Calculated properties

- Ta-doped 2H-WSe2 (P63/mmc) with 2% of W sites substituted (3.2×10²⁰ cm⁻³), bulk layered material, ordered neutral dopants, lattice constants fixed at pristine r2SCAN+rVV10 values, SOC neglected: r2SCAN on r2SCAN+rVV10 geometries (remark: not checked against measurements) scattering potential of the dopant for valence band holes (product of cell volume and r.m.s. matrix element, wave vector change 1.16 Å⁻¹, 0.22 eV from the band edge) 22 eV Å³
- PH3 adsorbed on the Co (0001) facet: detailed balance with unit sticking on rev-vdW-DF2 (remark: this method missed its lab check on binding energies; some starts fell apart, so it may be short-lived) base-10 logarithm of the desorption rate constant in s⁻¹ at 200 °C 2.1, base-10 logarithm of the desorption rate constant in s⁻¹ at 300 °C 4.3, base-10 logarithm of the desorption rate constant in s⁻¹ at 400 °C 5.9
- (0001)-oriented wurtzite AlN between short-circuited carbon-terminated TiC(111) electrodes, single-domain film of 8 cation layers, sharp interfaces, rocksalt TiC electrodes strained to the film lattice: LDA on r2SCAN+rVV10 geometries (remark: not checked against measurements) out-of-plane electric field in the film (negative when opposite to the polarization) 13.7 MV/cm
- a shorted capacitor of polar (Pca21) Hf0.5Zr0.5O2 (001) between W(110) electrodes, 8 cation planes thick, ordered alloy, bcc W strained to fit the film, abrupt single-domain model, polarization counted from cubic fluorite, with Al in place of all the outermost cations and 1/2 O removed for each outermost cation at its top interface: PBEsol on r2SCAN+rVV10 geometries (remark: not checked against measurements) polarisation-induced change in mean electron barrier Δφn (both interfaces, up state minus down state) -0.60 eV, energy of the up-polarized state relative to the down-polarized state -0.40 J/m2
- aluminum-doped HfO2 in the polar Pca2_1 phase, Al on 6.25% of cation sites with compensating V_O on 1.56% of O sites, one Hf30Al2O63 quasi-random supercell as a single-domain (111) film, equibiaxial strain of -2%, Voigt axes set with 1 on the long axis and 3 on the polarization vector counted from the fluorite structure: r2SCAN+rVV10 (remark: not checked against measurements; the polar phase is strongly distorted) elastic tensor component C44 46 GPa, elastic tensor component C55 60 GPa, elastic tensor component C66 64 GPa
- Ru(0001), with a quarter layer of O in hcp hollows (2×2), C atom (in C10H9Ru; bonded to H, 2 C and Ru, and to Ru of the surface) of the adsorbed product of the step RuCp2 → C10H9Ru* + H* (RuCp2 dissociates at a C-H bond of a ring), coverage 0.99 per nm²: RPBE ΔSCF on r2SCAN+rVV10 geometries (remark: its lab check passed, but had no case like this; the product may have lower forms) C 1s XPS peak position on a Fermi-referenced binding-energy scale calibrated with one measured line 284.38 eV
- gaseous InI3, name: indium triiodide: PBE0-D3(BJ)//ωB97X-D3(BJ) (remark: not checked against measurements; probably a little low, as the bonds to iodine come out too short) EA (vertical) 1.29 eV, vertical detachment energy of the anion 3.07 eV
- gas-phase electron-impact dissociative ionization GaCl3(PH3) + e⁻ → Cl⁺ + GaCl2(PH3) + 2e⁻: PBE0-D3(BJ)//ωB97X-D3(BJ) (remark: not checked against measurements) thermodynamic threshold (T = 0 K) 17.25 eV
- Cl atom adsorbed on the Mo(110) surface: detailed balance with unit sticking on optB88-vdW//rev-vdW-DF2 (remark: the same calculation in rev-vdW-DF2 missed its lab check on binding energies) base-10 logarithm of the desorption rate constant in s⁻¹ at 200 °C -31.5, base-10 logarithm of the desorption rate constant in s⁻¹ at 300 °C -23.5, base-10 logarithm of the desorption rate constant in s⁻¹ at 400 °C -17.9
- amorphous Al2O3 film surface with an areal OH density of 7.2/nm², reaction [C5H5N]* + MoO2Cl2 → [C5H5N]·MoO2Cl2 at a full inhibitor layer of pyridine (bound by pyridine → pyridine*; 0.9 per nm²), A = 1.11 nm² per cell: optB88-vdW//r2SCAN+rVV10 (remark: not checked against measurements; one patch of a glass that a learned potential made; the slab has a lower form) TS energy relative to separated reactants -0.13 eV, activation barrier relative to the adsorbed state 1.61 eV, reaction energy with the products still adsorbed, referenced to the separated reactants -0.60 eV, overall energy change of reaction from isolated reactants to isolated products 0.66 eV
- gas-phase dissociation As(vinyl)3 → As(vinyl)2 + C2H3: r2SCAN-D4//ωB97X-D3(BJ) (remark: not checked against measurements) BDE(0 K) 2.52 eV
- amorphous In-Ga-Zn-O (In:Ga:Zn = 3:1:1), Ga atom (with a share of the trapped electrons; neighbours O at 1.87, 1.94 and 2.11 Å; nearest metal Zn at 2.33 Å; 1.09 Å from the defect) at an O vacancy holding one H (charge -1; as H on metal; the missing O was bonded to 2 In and 1 Zn; nearest metals Ga at 1.1 Å, Zn at 1.8 Å, Zn at 2.0 Å, In at 3.3 Å and Zn at 3.4 Å): r2SCAN (remark: a learned potential made the glass; it may ionize in a larger cell; metals trap two of the electrons, and in HSE06 such forms are almost never as stable as charge +1) increase in s-electron count within the atomic sphere relative to the same atom without the defect 0.13
- 4H-SiC(0001) surface with each topmost Si atom terminated by one H atom, etch step (*C)3SiH + HF(g) + H2O(g) → (*C)3SiF + H2(g) + H2O(g) (HF replacing H, with H2O as the proton's relay), simulation cell of 0.98 nm²: transition-state theory on r2SCAN+rVV10 (remark: this method missed its lab check on barriers; on the hexagonally stacked one of this polytype's two terraces) log base 10 of the per-second reaction rate constant of the adsorbed species at 25 °C -12.0, log base 10 of the per-second reaction rate constant of the adsorbed species at 250 °C -2.6, log base 10 of the per-second reaction rate constant of the adsorbed species at 600 °C 2.3
- SiH3SiHSiH3 adsorbed on the (10-12) facet of TaSi2 with Si as the terminating layer: rev-vdW-DF2 (remark: an adsorbate has partly split; some starts fell apart, so it may be short-lived) closest Si(ads)–Ta(surf) contact 2.72 Å, shortest bond between an Si atom of the adsorbate and an Si atom of the surface 2.33 Å, closest H(ads)–Ta(surf) contact 1.88 Å, maximum Si–H bond distance in the adsorbate 1.71 Å, d_max(Si-Si) within the adsorbate 2.73 Å
- W_5 cluster on the clean ZrN(100) surface, minimum-energy configuration found, non-reacted with the surface: r2SCAN+rVV10 (remark: this method missed its lab check; the program warned about an electronic state) energy gain per atom on clustering of isolated adatoms (positive if clustering is favourable) 1.96 eV, detachment energy of one atom to an isolated adatom 2.47 eV, energy per atom relative to the bulk metal 2.31 eV, cohesive energy per atom of the adsorbed cluster, including its bonding to the surface, vs. free atoms (positive = bound) 6.04 eV, splitting energy into 3-atom + 2-atom adsorbed clusters 3.97 eV
- diamond cubic Si (Fd-3m), interstitial Ru, charge +1, spin 1/2, about D2d symmetry: DD-PBE0 on HSE06 geometries total spin-up minus spin-down population of the Ru atoms 0.48 electrons, total spin-up minus spin-down population of the Si atoms 0.52 electrons
- amorphous In-Ga-Zn oxide (In:Ga:Zn = 5:1:6), O atom (bonded to 2 In and 1 Zn; to 2 In and 2 Zn without the defect; 3.58 Å from the defect) at interstitial H (charge -1; as a hydroxyl; nearest metals In at 2.5 Å, In at 2.6 Å, Zn at 2.6 Å, Zn at 2.7 Å and In at 2.9 Å): r2SCAN (remark: such values missed their lab check; a learned potential made the glass; it may ionize in a larger cell; metals trap two of the electrons, and in HSE06 such forms are almost never as stable as charge +1; includes a lasting rearrangement of the glass; the sign means little, as η is near 1) ¹⁷O NMR quadrupolar coupling parameter C_Q 3.30 MHz, electric field gradient asymmetry parameter 0.95
- an O vacancy holding two H in amorphous In2O3: HSE06 (relaxed in HSE06) (remark: a learned potential made the glass; not checked against measurements; the RPA puts such levels lower in energy) standard deviation over sites of the Fermi level at which charge states +2 and 0 have equal formation energy 0.25 eV
- α-cristobalite SiO2(101) with 4.9 single silanols per nm², O atom (bonded to O and Si of the surface) of adsorbed atomic O, coverage 0.61 per nm²: PBEsol ΔSCF on r2SCAN+rVV10 geometries (remark: not checked against measurements; at best metastable, as a reacted form is lower; a bond of the surface opens; less sure, as electrons probably drifted into a level that the hole pulls down) ΔEB(O 1s) relative to O bound to 2 H in H2O(g) -1.04 eV
- bare TiN(100), surface Ti atom (bonded to 5 N, and to O of the adsorbate; 0.1 Å below the adsorbate-free surface's top heavy atom; one of 2 alike) beside intact adsorbed MeSO3H, coverage 0.86 per nm²: r2SCAN ΔSCF on r2SCAN+rVV10 geometries (remark: its lab check passed, but had no case like this; its calibration, in a metal, may not carry over; at best metastable, as a reacted form is lower) Ti 2p3/2 XPS peak position on a Fermi-referenced binding-energy scale calibrated with one measured line 454.79 eV
- TiO2 in the anatase structure with Ti-site substitution of 1 Si per 8 f.u., stress-free, space group P-42m, the ideal anatase cell's axes a ≤ b, single domain at 0 K and fixed strain: r2SCAN+rVV10 with PBEsol's Born charges and ε∞ (remark: this method missed its lab check) differential permittivity along b averaged over fields from −1 to +1 MV/cm 42.8, electric-field-induced polarisation in the b direction under 1 MV/cm 3.70 μC cm⁻², stored energy density U under an electric field of 1 MV/cm along b 1.83 J/cm³
- electron-impact ion-pair formation from gas-phase WO2I giving WO2⁺ and I⁻: CCSD(T)//ωB97X-D3(BJ) (remark: not checked against measurements; some of this molecule's thresholds have a large triples correction) thermodynamic threshold (T = 0 K) 9.10 eV
- gas-phase dissociation Co(CO)(NO)(SMe2)⁺ → Co(CO)(SMe2) + NO⁺: ωB97M-V//ωB97X-D3(BJ) (remark: not checked against measurements; far from the other functionals; spin-contaminated) ΔE of dissociation at 0 K 4.57 eV
- polar o-HfO2 co-doped with cation-site Gd (3.12%) and anion-site F (1.56%), zero stress, single Hf31GdO63F SQS cell, homogeneous polarization switching with polar and spacer layers interchanged: r2SCAN+rVV10 (remark: another path to the same state is lower; 4f levels left out) transition-state cell volume normalized per cation site 35.41 Å^3, calculated band gap (at the transition state) 5.51 eV
- the gas-phase dissociative ionization e⁻ + ReO3H → ReO3⁺ + H + 2 e⁻: r2SCAN-D4//ωB97X-D3(BJ) (remark: not checked against measurements) thermodynamic threshold (T = 0 K) 13.92 eV
- pristine aluminum (111) substrate, surface Al atom (bonded to 7 Al, and to Cl of the adsorbate; 0.3 Å above the adsorbate-free surface's top heavy atom) beside the adsorbed product of the step MoO2Cl2 → MoOCl2* + O*, at a coverage of 0.91/nm²: r2SCAN on r2SCAN+rVV10 geometries (remark: the product may have lower forms) net Bader charge of the aluminum atom in the ground state 0.51 e, final-state Bader charge of Al, including the core-hole charge -0.70 e
- homogeneous gas reaction VCl4 + SiH2 → V(SiH2Cl)Cl3 (bond insertion): r2SCAN-D4//ωB97X-D3(BJ) (remark: the same calculation in ωB97M-V missed its lab check on transition metals' reaction enthalpies) ΔH of reaction at 298 K -213.7 kJ/mol
- Al(CH3CH(CH2)CH3)2Cl on the Al termination of RuAl(100): rev-vdW-DF2 (remark: this method missed its lab check on binding energies) harmonic Gibbs free energy of adsorption at 10 Pa and 200 °C -0.57 eV, harmonic Gibbs free energy of adsorption at 10 Pa and 300 °C -0.26 eV, harmonic Gibbs free energy of adsorption at 10 Pa and 400 °C 0.04 eV
- unsupported 6-cation-layer (001) slab cleaved from ferroelectric o-Hf0.5Zr0.5O2 (Pca21), polar axis c, Hf and Zr in alternate planes, at -3% biaxial strain, with 1 × (OH⁻ added on the positive face and H⁺ added on the negative face) per 25 Å² cell: HSE06 on r2SCAN+rVV10 geometries (remark: not checked against measurements; sensitive to the arrangement of H; the k-mesh can miss a band edge) ionization potential of the positively poled surface 6.81 eV, ionization energy of the negative polar surface 7.40 eV, electron affinity of the positive polar surface 2.38 eV, electron affinity of the negative polar surface 2.97 eV, calculated band gap (counting any surface states) 4.43 eV
- amorphous Al2O3 on ZnO(11-20), O atom (bonded to 3 Zn at 1.88 to 1.91 Å; 0.8 Å into the ZnO from the interface) in a stack: r2SCAN ΔSCF on HSE06 geometries (remark: atoms' shifts narrowly missed their lab check; one small model of the interface) O 1s binding energy shift relative to the average inside the ZnO layer -0.67 eV
- Ti-doped antipolar orthorhombic Pbca ZrO2 with 6.25% of the cation sites occupied by Ti, coherent with the (001) plane of the polar phase at +3% biaxial strain, in its own most stable orientation, one SQS supercell (Zr30Ti2O64): LDA (remark: not checked against measurements) shortest lattice parameter of the pseudocubic cell 4.837 Å, intermediate edge length of the pseudocubic cell 5.145 Å, longest pseudocubic lattice constant 5.357 Å
- the gas-phase reaction Hf(CH3O)3Cp + Si(OH)(CH3)(OSiH3)2 → Hf(OSi(CH3)(OSiH3)2)(CH3O)2Cp + CH3OH, second reactant: a molecular model of a silanol beside a methyl; surface modeled: a low-k organosilicate: ωB97X-D3(BJ) Hf–O internuclear separation for the new bond in the first-listed product 1.98 Å, Mayer bond index for the Hf-O bond formed in the first product 0.88, first product's Hirshfeld charge on hafnium 0.74 e, newly formed H–O bond distance in product 2 0.96 Å, Mayer bond index for the H-O bond formed in the second product 0.98